- Sr5Au5Zn2 [C2/m]: DFT-r2SCAN permittivity at 633 nm (ε1) -6.1, permittivity at 633 nm (ε2) 8.7
- CrMoO4F [P4/nmm]: r2SCAN+U formation energy -2.23 eV/atom
- ordered Sr0.25Ca0.75Ni2 [R3m]: r2SCAN with spin–orbit coupling magnetic anisotropy constant 0.0090 MJ/m³, magnetic anisotropy energy 0.0013 meV per magnetic atom, spin magnetisation 0.09 T
- CdInPuCl6 [P-31c]: r2SCAN+U field gradient Vzz (Cl) -6.08 ×10²¹ V/m², field gradient's asymmetry (Cl) 0.56, quadrupole coupling size (Cl) 12.0 MHz, highest NQR line (Cl) 6.31 MHz
- CuReF6 [P-1]: r2SCAN shifted to the HSE06 gap refractive index at 589 nm (perpendicular to the ac plane) 1.69, refractive index at 589 nm (at 38° from a) 3.14, refractive index at 589 nm (at 39° from c) 3.94
- ordered YAlSn0.5Si0.5 [Amm2]: DFT-r2SCAN electrons per atom (filled shells, Y 4d) 2.2, band centre from the Fermi level (filled shells, Y 4d) -2.28 eV, electrons per atom (filled shells, Al 3p) 2.1, band centre from the Fermi level (filled shells, Al 3p) -3.81 eV, electrons per atom (filled shells, Sn 5s) 1.2, band centre from the Fermi level (filled shells, Sn 5s) -7.81 eV
- Cu2CoO3 [Pmmn]: r2SCAN+U net magnetic moment 0.00 μB/atom
- Sr2Ru2Ga2C [C2/m]: DFT-r2SCAN mean Bader basin volume (Sr) 19.3 Å³, mean Bader basin volume (Ru) 22.7 Å³, mean Bader basin volume (Ga) 23.4 Å³, mean Bader basin volume (C) 14.6 Å³